Computed values

[PBEsol] InBa5 (#123), uniaxial [100] strain of -1%: calculated band gap = 0.00 eV
[TASK] magnesium aluminum oxide spinel (#227), ε_biax = -0.5% in the (110) plane: calculated band gap = 7.96 eV